DFT results

Crystal & Symmetry & System & Method & Remark & Result \\
\hline
Sc3As2S & P-3m1 & - & PET-MAD-S 1.6 (machine-learned potential) & - & GH 58.60 GPa; VRH Young's modulus 143.0 GPa; elastic constant C11 161.6 GPa; elastic constant C12 42.89 GPa; elastic constant C13 53.96 GPa; elastic constant C33 142.5 GPa \\
CdSr2Sb2 & Cmc21 & - & GGA-PBEsol & - & GH 19.39 GPa; VRH Young's modulus 48.81 GPa; Poisson's ratio (Hill) 0.259; polycrystalline longitudinal elastic wave velocity vl 3.321 km s⁻¹; isotropic aggregate VS 1.895 km s⁻¹ \\
SiBr3At & Pmn21 & - & PET-MAD-S 1.6+D3(BJ) (machine-learned potential) & - & GH 4.41 GPa; VRH Young's modulus 10.79 GPa; Poisson's ratio (Hill) 0.224 \\
RaAs2O6 & P-31m & - & PET-MAD-S 1.6 (machine-learned potential) & - & GH 54.90 GPa; VRH Young's modulus 140.6 GPa; elastic constant C11 225.8 GPa; elastic constant C12 80.49 GPa; elastic constant C13 60.97 GPa; elastic constant C33 137.3 GPa \\
SnCdP2 & P-4m2 & - & SevenNet-l3i5 (machine-learned potential) & - & GH 25.08 GPa; VRH Young's modulus 64.94 GPa; elastic constant C11 89.47 GPa; elastic constant C12 22.57 GPa; elastic constant C13 42.79 GPa; elastic constant C33 80.09 GPa \\
Hg2CdS2Se & R3m & - & PET-OMAD-S (machine-learned potential) & - & GH 13.65 GPa; VRH Young's modulus 37.83 GPa; elastic constant C11 76.48 GPa; elastic constant C12 48.99 GPa; elastic constant C13 40.26 GPa; elastic constant C33 84.97 GPa \\
ordered Hf0.5Ti0.5Pt5 & C2/m & - & SevenNet-l3i5 (machine-learned potential) & - & GH 64.54 GPa; VRH Young's modulus 177.0 GPa; Poisson's ratio (Hill) 0.371; polycrystalline longitudinal elastic wave velocity vl 4.067 km s⁻¹; isotropic aggregate VS 1.842 km s⁻¹; Debye temperature ΘD from the average sound velocity 246.2 K \\
cubic antiperovskite Ca3GeO & Pm-3m & - & GGA-PBEsol & - & GH 52.88 GPa; VRH Young's modulus 124.0 GPa; elastic constant C11 134.5 GPa; elastic constant C12 27.26 GPa; elastic constant C44 52.39 GPa; Poisson's ratio (Hill) 0.172 \\
Ga2In3As2Sb3 & Cm & - & PET-OMAD-S (machine-learned potential) & - & GH 23.01 GPa; VRH Young's modulus 59.50 GPa; Poisson's ratio (Hill) 0.293; Vickers hardness (empirical model) 3.475 GPa; polycrystalline longitudinal elastic wave velocity vl 3.738 km s⁻¹; isotropic aggregate VS 2.023 km s⁻¹ \\
YAgO2 & R-3m & - & GGA-PBEsol & - & GH 30.92 GPa; VRH Young's modulus 85.26 GPa; elastic constant C11 177.7 GPa; elastic constant C12 63.28 GPa; elastic constant C13 83.12 GPa \\
BeHg3S2Te2 & R3m & - & GGA-PBEsol & - & GH 16.12 GPa; VRH Young's modulus 43.87 GPa; elastic constant C11 74.86 GPa; elastic constant C12 37.37 GPa; elastic constant C13 37.85 GPa; elastic constant C33 101.9 GPa \\
IrRh6Zn & P4/mmm & - & HSE06 & - & GH 151.2 GPa; VRH Young's modulus 382.3 GPa; elastic constant C11 440.5 GPa; elastic constant C12 188.3 GPa; elastic constant C13 191.9 GPa; elastic constant C33 405.5 GPa \\
CsMnFeO6 & P-31c & - & PET-OMat-S (machine-learned potential) & not the ground state & GH 15.43 GPa; VRH Young's modulus 41.15 GPa; maximum zone-centre phonon frequency ω_max of the modelled cell 563.3 1/cm; relative energy vs. P-31m ordering 14.00 meV atom⁻¹; Poisson's ratio (Hill) 0.333; polycrystalline longitudinal elastic wave velocity vl 4.005 km s⁻¹ \\
RuTa2Ge2 & P4/mbm & in the Hf2RuGe2 lattice & PET-OMat-S (machine-learned potential) & - & GH 67.30 GPa; VRH Young's modulus 173.6 GPa; elastic constant C11 250.7 GPa; elastic constant C12 86.92 GPa; elastic constant C13 103.9 GPa; elastic constant C33 167.0 GPa \\
Mo2Ni3Au3 & Pmmn & - & EAM (force field) & doubtful: it relaxed to a cell whose proportions differ from the given one's by over 8% & GH 35.61 GPa; VRH Young's modulus 98.78 GPa; Poisson's ratio (Hill) 0.387; polycrystalline longitudinal elastic wave velocity vl 3.801 km s⁻¹; isotropic aggregate VS 1.633 km s⁻¹; Debye temperature ΘD from the average sound velocity 223.2 K \\
CuMgBa6 & I4/mmm & - & PET-OMat-S (machine-learned potential) & - & GH 7.03 GPa; VRH Young's modulus 17.30 GPa; elastic constant C11 18.47 GPa; elastic constant C12 9.30 GPa; elastic constant C13 5.77 GPa; elastic constant C33 17.76 GPa \\
Cu2HgPbS3Se & Cm & - & PET-OMAD-S (machine-learned potential) & - & GH 18.56 GPa; VRH Young's modulus 50.69 GPa; Poisson's ratio (Hill) 0.365; polycrystalline longitudinal elastic wave velocity vl 3.644 km s⁻¹; isotropic aggregate VS 1.679 km s⁻¹; Debye temperature ΘD from the average sound velocity 199.8 K \\
Cu2Ag2Co & I4/mmm & - & GGA-PBEsol & - & GH 45.24 GPa; VRH Young's modulus 123.4 GPa; elastic constant C11 226.2 GPa; elastic constant C12 92.91 GPa; elastic constant C13 140.2 GPa; elastic constant C33 160.3 GPa \\
ZnCoRhTa & F-43m & - & PET-OMat-S (machine-learned potential) & doubtful: the cell is unstable against strain in DFT & GH 51.40 GPa; VRH Young's modulus 141.9 GPa; elastic constant C11 221.5 GPa; elastic constant C12 184.9 GPa; elastic constant C44 99.40 GPa; Poisson's ratio (Hill) 0.380 \\
HgCsCl3 & Pm-3m & in the CsPbCl3 lattice & MACE-MPA-0 (machine-learned potential) & - & GH 3.61 GPa; VRH Young's modulus 9.62 GPa; elastic constant C11 10.54 GPa; elastic constant C12 9.18 GPa; Poisson's ratio (Hill) 0.334; polycrystalline longitudinal elastic wave velocity vl 1.940 km s⁻¹ \\
MgSrF4 & I41/a & - & SevenNet-l3i5 (machine-learned potential) & - & GH 13.57 GPa; VRH Young's modulus 37.83 GPa; elastic constant C11 95.86 GPa; elastic constant C12 56.65 GPa; elastic constant C13 36.63 GPa; elastic constant C33 85.77 GPa \\
WPd8 & I4/mmm & - & EAM (force field) & - & GH 39.02 GPa; VRH Young's modulus 108.6 GPa; elastic constant C11 247.8 GPa; elastic constant C12 109.0 GPa; elastic constant C13 150.3 GPa; elastic constant C33 187.8 GPa \\
LiTiRhPb & F-43m & on the lattice of LiZrRhPb & PET-OMat-S (machine-learned potential) & - & GH 27.36 GPa; VRH Young's modulus 73.84 GPa; elastic constant C11 110.3 GPa; elastic constant C12 67.56 GPa; elastic constant C44 32.24 GPa; Poisson's ratio (Hill) 0.350 \\
MgCd3Zn2Te6 & P3m1 & - & r²SCAN & - & GH 16.05 GPa; VRH Young's modulus 42.72 GPa; elastic constant C11 63.38 GPa; elastic constant C12 32.20 GPa; elastic constant C13 27.06 GPa \\
LiPt5 & P4/mmm & - & PET-OMat-S (machine-learned potential) & - & GH 49.38 GPa; VRH Young's modulus 130.2 GPa; elastic constant C11 284.7 GPa; elastic constant C12 63.16 GPa; elastic constant C13 93.77 GPa; elastic constant C33 111.4 GPa \\
Ni3AgCu2Al2 & Pmmm & on the lattice of Pt3AgCu2Al2 & MACE-MPA-0 (machine-learned potential) & - & GH 29.79 GPa; VRH Young's modulus 77.88 GPa; Poisson's ratio (Hill) 0.307; polycrystalline longitudinal elastic wave velocity vl 3.991 km s⁻¹; isotropic aggregate VS 2.106 km s⁻¹; Debye temperature ΘD from the average sound velocity 288.3 K \\
Hf3Pd4Si4 & Immm & - & r²SCAN & - & GH 93.03 GPa; VRH Young's modulus 238.3 GPa; Poisson's ratio (Hill) 0.281; polycrystalline longitudinal elastic wave velocity vl 5.466 km s⁻¹; isotropic aggregate VS 3.017 km s⁻¹; Debye temperature ΘD from the average sound velocity 398.4 K \\
GeGaBiSe & P3m1 & - & BEEF-vdW & - & GH 12.59 GPa; VRH Young's modulus 31.64 GPa; elastic constant C11 65.14 GPa; elastic constant C12 17.69 GPa; elastic constant C13 12.76 GPa \\
Ag5Cu & Cmmm & - & EAM (force field) & - & GH 35.41 GPa; VRH Young's modulus 96.31 GPa; Poisson's ratio (Hill) 0.360; polycrystalline longitudinal elastic wave velocity vl 3.985 km s⁻¹; isotropic aggregate VS 1.864 km s⁻¹; Debye temperature ΘD from the average sound velocity 246.1 K \\
VMo3 & Cmcm & - & PET-OMat-S (machine-learned potential) & - & GH 94.25 GPa; VRH Young's modulus 249.4 GPa; Poisson's ratio (Hill) 0.323; polycrystalline longitudinal elastic wave velocity vl 6.238 km s⁻¹; isotropic aggregate VS 3.189 km s⁻¹; Debye temperature ΘD from the average sound velocity 429.6 K \\
Sn2Sr2SeS3 & I4/mmm & - & PET-MAD-S 1.6 (machine-learned potential) & - & GH 29.22 GPa; VRH Young's modulus 73.90 GPa; elastic constant C11 123.2 GPa; elastic constant C12 18.06 GPa; elastic constant C13 17.74 GPa; elastic constant C33 117.7 GPa \\
RbYBiH & R3m & - & PET-OMAD-S (machine-learned potential) & - & GH 7.56 GPa; VRH Young's modulus 19.45 GPa; elastic constant C11 26.82 GPa; elastic constant C12 11.83 GPa; elastic constant C13 7.86 GPa; elastic constant C33 28.23 GPa \\